Simulation summary

Task: estimate the PET-OMAD-S (machine-learned potential) result for Pd₆MgIn in Cmmm.
Answer: bulk modulus 153 GPa

Q: What does rigid-ion Morse (force field) give for Ba2TiSnO6 in Fm-3m?
A: The bulk modulus is 159 GPa.

Q: What does MACE-MPA-0 (machine-learned potential) give for ordered B₂CSe₀.₇₅S₀.₂₅ in C2?
A: The bulk modulus is 202 GPa.

Task: estimate the PET-OMAD-S (machine-learned potential) result for ordered ScZr₀.₅Ti₁.₅NbC₄ in C2/m.
Answer: bulk modulus 243 GPa

Q: What does DFT-r2SCAN give for Hf₂ZrCoNi₂Al₃ in Amm2?
A: The bulk modulus is 155 GPa.

Task: estimate the DFT-PBEsol result for TaRuFeAl in F-43m.
Answer: bulk modulus 248 GPa

Q: What does r2SCAN+D3(BJ) give for SnPt₂Se₆ in P-31m?
A: The bulk modulus is 35 GPa.

Task: estimate the DFT-PBEsol result for Ta₃WMn₂ in P4/mmm.
Answer: bulk modulus 257 GPa

Task: estimate the CHGNet 0.3.0 (machine-learned potential) result for Zr₉Mo₄O₃ in P6₃/mmc.
Answer: bulk modulus 108 GPa

Task: estimate the DFT-r2SCAN result for Zn3Al3Ga2 in R-3m.
Answer: bulk modulus 74 GPa

Q: What does PET-OMAD-S (machine-learned potential) give for In₃Ga₃PAs₅ in Cm?
A: The bulk modulus is 59 GPa.

Task: estimate the DFT-PBEsol result for Hf₄VC₅ in I4/mmm.
Answer: bulk modulus 254 GPa